Calculated properties

Formula, Case, Method, Local magnetic moment in the atomic spheres of the H at 3.13 fs [Bohr magnetons], Local magnetic moment in the atomic spheres of the H at 8.26 fs [Bohr magnetons], Local magnetic moment in the atomic spheres of the H at 16.69 fs [Bohr magnetons], Local magnetic moment in the atomic spheres of the H at 27.03 fs [Bohr magnetons], Local magnetic moment in the atomic spheres of the H at 38.65 fs [Bohr magnetons], Local magnetic moment in the atomic spheres of the H at 50.87 fs [Bohr magnetons]
(111)-oriented Si slab with each top Si atom singly terminated by H, "recoil ejection of H from the surface, kick 50° from the outward normal at a random open azimuth to the outermost H, which has 1 H-Si bond to the surface, 1.15 nm² cell at 0 K, single trajectory after a 4.932 eV recoil", r2SCAN molecular dynamics, 0.00, 0.33, 0.36, 0.38, 0.38, 0.38